Simulation summary

Ga₃B₃As₄P₂ (P3m1) | M06-SX | computed lowest direct bandgap: 0.933 eV
Ba2LaAcO4Br2 (Amm2) | TASK | computed lowest direct bandgap: 5.440 eV
AlGaS3 (Pmm2), on the lattice of AlGaSe3 | hybrid DFT (HSE06) | computed lowest direct bandgap: 2.594 eV | hole conductivity effective mass (directional harmonic mean): 1.279 m0
ordered Y₃Sc₀.₅In₀.₅N₄ (P2/m), uniaxially strained by +1.6% along [100] | SCAN | computed lowest direct bandgap: 0.896 eV